Simulation summary

cubic AlRuBa2O6 (Fm-3m, no. 225) / HSE06 (remark: not the ground state) / largest single-site spin moment (m_max) 1.768 μ_B
tetragonal Co2NbTaSi2 (P-4m2, no. 115), ε_biax = +0.75% in the (001) plane / r2SCAN / cell volume per atom 14.7 Å3/atom
GeSi3 (R3m), -1.6% biaxial strain in the (0001) plane / vdW-DF3-opt1 / cell volume per atom 20.3 Å3/atom
rhombohedral Cd2Li2PSb (R3m, no. 160) / PBEsol / cell volume per atom 21.2 Å3/atom
AlB2-type scandium diboride, ε_biax = +0.8% in the (0001) plane / HSE06 (remark: without LO-TO splitting) / ω_max(Γ) 805 1/cm
Au6LiAg (Cmmm) / r2SCAN / electronic density of states near the Fermi level (within about 0.4 eV) 0.265 states/eV per atom / largest normal-mode wavenumber at the simulation cell's Brillouin-zone center 271.0 1/cm / energy of mixing ΔE_mix (reference states: Au3Ag and Au3Li, both in space group I4/mmm) 4.599 meV atom⁻¹
LaAgZnGa2 (I-4m2) / r2SCAN / formation energy from the elements -0.53 eV/atom
rhombohedral Zn3Sc2Ge (R-3m, no. 166) / HISS / calculated bandgap 0.00 eV